{"formula": "Ti2PdSi2", "sg": "P4/mbm", "xc": "DFT (r2SCAN)", "elastic stiffness coefficient c33 [GPa]": 230.6, "elastic stiffness coefficient c44 [GPa]": 126.3, "Poisson's ratio (Hill)": 0.245, "polycrystalline longitudinal sound velocity [km s⁻¹]": 7.222, "transverse acoustic velocity vT in polycrystalline form [km s⁻¹]": 4.195, "Debye temperature ΘD from the average sound velocity [K]": 565.5}
{"formula": "Sc3PdGa2", "sg": "P4/mmm", "xc": "DFT (PBEsol)", "elastic stiffness coefficient c33 [GPa]": 121.2, "elastic stiffness coefficient c44 [GPa]": 63.59, "Poisson's ratio (Hill)": 0.309, "polycrystalline longitudinal sound velocity [km s⁻¹]": 5.095, "transverse acoustic velocity vT in polycrystalline form [km s⁻¹]": 2.678, "Debye temperature ΘD from the average sound velocity [K]": 340.7}
{"formula": "BaRuAs", "sg": "P4/nmm", "xc": "DFT (PBEsol)", "elastic stiffness coefficient c33 [GPa]": 25.68, "elastic stiffness coefficient c44 [GPa]": 6.92, "Poisson's ratio (Hill)": 0.233}
{"formula": "SrB2C2", "sg": "I4/mcm", "xc": "DFT (r2SCAN)", "elastic stiffness coefficient c33 [GPa]": 161.6, "elastic stiffness coefficient c44 [GPa]": 61.66, "Poisson's ratio (Hill)": 0.207, "polycrystalline longitudinal sound velocity [km s⁻¹]": 8.455, "transverse acoustic velocity vT in polycrystalline form [km s⁻¹]": 5.141, "Debye temperature ΘD from the average sound velocity [K]": 740.9}
{"formula": "CaPtAuAl2", "sg": "P4/nmm", "xc": "DFT (PBEsol)", "elastic stiffness coefficient c33 [GPa]": 136.1, "elastic stiffness coefficient c44 [GPa]": 33.25, "Poisson's ratio (Hill)": 0.395, "polycrystalline longitudinal sound velocity [km s⁻¹]": 3.951, "transverse acoustic velocity vT in polycrystalline form [km s⁻¹]": 1.646, "Debye temperature ΘD from the average sound velocity [K]": 207.2}
{"formula": "HfTaGe", "sg": "I4/mmm", "xc": "DFT (PBEsol)", "elastic stiffness coefficient c33 [GPa]": 337.9, "elastic stiffness coefficient c44 [GPa]": 79.95, "Poisson's ratio (Hill)": 0.321}
{"formula": "TaNbC2", "sg": "R3m", "xc": "DFT (PBEsol)", "elastic stiffness coefficient c33 [GPa]": 676.1, "elastic stiffness coefficient c44 [GPa]": 217.6, "Poisson's ratio (Hill)": 0.226, "polycrystalline longitudinal sound velocity [km s⁻¹]": 7.422, "transverse acoustic velocity vT in polycrystalline form [km s⁻¹]": 4.418, "Debye temperature ΘD from the average sound velocity [K]": 651.2}
{"formula": "Hf2Ni3CuAl2", "sg": "P3m1", "xc": "DFT (PBEsol)", "elastic stiffness coefficient c33 [GPa]": 280.5, "elastic stiffness coefficient c44 [GPa]": 73.02, "Poisson's ratio (Hill)": 0.286, "polycrystalline longitudinal sound velocity [km s⁻¹]": 5.355, "transverse acoustic velocity vT in polycrystalline form [km s⁻¹]": 2.932, "Debye temperature ΘD from the average sound velocity [K]": 401.7}
{"formula": "Co2ZrSi2", "sg": "I4/mmm", "xc": "hybrid DFT (HSE06)", "elastic stiffness coefficient c33 [GPa]": 373.8, "elastic stiffness coefficient c44 [GPa]": 138.1, "Poisson's ratio (Hill)": 0.229, "polycrystalline longitudinal sound velocity [km s⁻¹]": 7.607, "transverse acoustic velocity vT in polycrystalline form [km s⁻¹]": 4.512, "Debye temperature ΘD from the average sound velocity [K]": 631.0}
{"formula": "HfNiAuAl", "sg": "P-3m1", "xc": "DFT (PBEsol)", "elastic stiffness coefficient c33 [GPa]": 270.1, "elastic stiffness coefficient c44 [GPa]": 70.67, "Poisson's ratio (Hill)": 0.303, "polycrystalline longitudinal sound velocity [km s⁻¹]": 4.665, "transverse acoustic velocity vT in polycrystalline form [km s⁻¹]": 2.478, "Debye temperature ΘD from the average sound velocity [K]": 327.0}
{"formula": "HfTa3WC5", "sg": "I4mm", "xc": "DFT (PBEsol)", "elastic stiffness coefficient c33 [GPa]": 739.5, "elastic stiffness coefficient c44 [GPa]": 173.2, "Poisson's ratio (Hill)": 0.232, "polycrystalline longitudinal sound velocity [km s⁻¹]": 6.526, "transverse acoustic velocity vT in polycrystalline form [km s⁻¹]": 3.854, "Debye temperature ΘD from the average sound velocity [K]": 571.4}
{"formula": "SrCa2LaIr", "sg": "P4/mmm", "xc": "DFT (PBEsol)", "elastic stiffness coefficient c33 [GPa]": 107.2, "elastic stiffness coefficient c44 [GPa]": 16.86, "Poisson's ratio (Hill)": 0.275}
{"formula": "Pd7AlGe2", "sg": "I4/mmm", "xc": "DFT (PBEsol)", "elastic stiffness coefficient c33 [GPa]": 238.4, "elastic stiffness coefficient c44 [GPa]": 60.80, "Poisson's ratio (Hill)": 0.350, "polycrystalline longitudinal sound velocity [km s⁻¹]": 5.039, "transverse acoustic velocity vT in polycrystalline form [km s⁻¹]": 2.422, "Debye temperature ΘD from the average sound velocity [K]": 326.4}
{"formula": "V3CrAl2C2", "sg": "P3m1", "xc": "DFT (PBEsol)", "elastic stiffness coefficient c33 [GPa]": 341.1, "elastic stiffness coefficient c44 [GPa]": 159.6, "Poisson's ratio (Hill)": 0.199, "polycrystalline longitudinal sound velocity [km s⁻¹]": 8.571, "transverse acoustic velocity vT in polycrystalline form [km s⁻¹]": 5.253, "Debye temperature ΘD from the average sound velocity [K]": 765.8}
{"formula": "Nb4MoGe3", "sg": "I4/mcm", "xc": "DFT (PBEsol)", "elastic stiffness coefficient c33 [GPa]": 357.0, "elastic stiffness coefficient c44 [GPa]": 89.99, "Poisson's ratio (Hill)": 0.275, "polycrystalline longitudinal sound velocity [km s⁻¹]": 6.264, "transverse acoustic velocity vT in polycrystalline form [km s⁻¹]": 3.491, "Debye temperature ΘD from the average sound velocity [K]": 459.5}
{"formula": "La3MnInS7", "sg": "P63", "xc": "DFT (PBEsol)", "remark": "not the ground state", "elastic stiffness coefficient c33 [GPa]": 58.74, "elastic stiffness coefficient c44 [GPa]": 29.85, "Γ-point frequency of the computational cell's topmost phonon branch [cm^-1]": 354.7, "maximum local spin moment [μB]": 4.175, "Poisson's ratio (Hill)": 0.292, "polycrystalline longitudinal sound velocity [km s⁻¹]": 4.247}